* PbPtTi (F-43m): HSE VRH shear modulus G 51.16 GPa, isotropic Young's modulus in the Voigt–Reuss–Hill (VRH) scheme 137.1 GPa, elastic tensor component C11 201.3 GPa, elastic tensor component C12 113.6 GPa, elastic tensor component C44 56.71 GPa, VRH Poisson's ratio 0.340
* CuAgIrCo (Pmm2): SevenNet-0 (machine-learned potential) VRH shear modulus G 36.16 GPa, isotropic Young's modulus in the Voigt–Reuss–Hill (VRH) scheme 100.9 GPa, VRH Poisson's ratio 0.395, longitudinal sound speed in the polycrystalline material 4.057 km s⁻¹, polycrystalline transverse sound velocity 1.690 km s⁻¹, Debye temperature from elastic constants 237.0 K
* AlGa2N2P (Imm2): GGA-PBEsol VRH shear modulus G 78.85 GPa, isotropic Young's modulus in the Voigt–Reuss–Hill (VRH) scheme 199.0 GPa, median optical transition energy 5.545 eV, VRH Poisson's ratio 0.262, empirically estimated Vickers hardness 11.91 GPa, longitudinal sound speed in the polycrystalline material 7.319 km s⁻¹
* BiAgCa2S4 (P2/m): PET-MAD-S 1.6 (machine-learned potential) VRH shear modulus G 27.69 GPa, isotropic Young's modulus in the Voigt–Reuss–Hill (VRH) scheme 72.32 GPa, VRH Poisson's ratio 0.306, longitudinal sound speed in the polycrystalline material 4.574 km s⁻¹, polycrystalline transverse sound velocity 2.418 km s⁻¹, Debye temperature from elastic constants 282.9 K
* Ti2CoTe4 (C2/m): PET-OMat-S (machine-learned potential) VRH shear modulus G 35.61 GPa, isotropic Young's modulus in the Voigt–Reuss–Hill (VRH) scheme 87.50 GPa, VRH Poisson's ratio 0.229, longitudinal sound speed in the polycrystalline material 3.828 km s⁻¹, polycrystalline transverse sound velocity 2.271 km s⁻¹, Debye temperature from elastic constants 263.9 K
* TiTe3Se (Ama2), constrained to the HfTe3Se lattice: SevenNet-l3i5 (machine-learned potential) VRH shear modulus G 7.32 GPa, isotropic Young's modulus in the Voigt–Reuss–Hill (VRH) scheme 18.23 GPa, VRH Poisson's ratio 0.246, longitudinal sound speed in the polycrystalline material 2.000 km s⁻¹, polycrystalline transverse sound velocity 1.161 km s⁻¹, Debye temperature from elastic constants 121.9 K
* LaCa2PO6 (P2_1/c): MACE-MPA-0 (machine-learned potential) VRH shear modulus G 52.33 GPa, isotropic Young's modulus in the Voigt–Reuss–Hill (VRH) scheme 138.6 GPa, VRH Poisson's ratio 0.324, longitudinal sound speed in the polycrystalline material 6.633 km s⁻¹, polycrystalline transverse sound velocity 3.384 km s⁻¹, Debye temperature from elastic constants 485.4 K
* NaBrI6 (R-3m): PET-OMat-S (machine-learned potential) VRH shear modulus G 4.44 GPa, isotropic Young's modulus in the Voigt–Reuss–Hill (VRH) scheme 11.82 GPa, elastic tensor component C11 16.32 GPa, elastic tensor component C12 7.22 GPa, elastic tensor component C13 10.82 GPa, elastic tensor component C33 14.91 GPa
* InGaAlN3 (P3m1): GGA-PBEsol VRH shear modulus G 82.36 GPa, isotropic Young's modulus in the Voigt–Reuss–Hill (VRH) scheme 212.4 GPa, elastic tensor component C11 297.8 GPa, elastic tensor component C12 105.5 GPa, elastic tensor component C13 87.01 GPa
* HgLi2SiSSe3 (Cm): PET-MAD-S 1.6 (machine-learned potential) VRH shear modulus G 18.09 GPa, isotropic Young's modulus in the Voigt–Reuss–Hill (VRH) scheme 46.92 GPa, VRH Poisson's ratio 0.297, longitudinal sound speed in the polycrystalline material 3.695 km s⁻¹, polycrystalline transverse sound velocity 1.986 km s⁻¹, Debye temperature from elastic constants 231.6 K
* Co2PtFe2Mn (P4mm): MACE-MPA-0 (machine-learned potential) VRH shear modulus G 70.16 GPa, isotropic Young's modulus in the Voigt–Reuss–Hill (VRH) scheme 188.0 GPa, elastic tensor component C11 260.6 GPa, elastic tensor component C12 130.0 GPa, elastic tensor component C13 189.9 GPa, elastic tensor component C33 233.7 GPa
* Zn2IrSc3 (P4/mmm): PET-OMat-S (machine-learned potential) VRH shear modulus G 41.88 GPa, isotropic Young's modulus in the Voigt–Reuss–Hill (VRH) scheme 109.3 GPa, elastic tensor component C11 123.3 GPa, elastic tensor component C12 84.35 GPa, elastic tensor component C13 76.56 GPa, elastic tensor component C33 117.3 GPa